| formula | space group | functional | result |
|---|---|---|---|
| ThCl2F2 | No. 166 | r2SCAN+rVV10 | density ρ 4.56 g/cm3; cohesive energy per atom 5.54 eV per atom |
| Ba2Ac2CuGa3 | No. 25 | DFT-r2SCAN | density ρ 6.53 g/cm3; energy above the lowest-energy combination of other phases 64 meV/atom; cohesive energy per atom 3.34 eV per atom; N(EF) 0.61 per eV per atom |
| CuCrO4 | No. 63 | r2SCAN+U | density ρ 4.28 g/cm3 |
| Y3Ni3Al3H | P-6 | DFT-r2SCAN | density ρ 5.28 g/cm3; cohesive energy per atom 4.53 eV per atom; N(EF) 0.696 per eV per atom |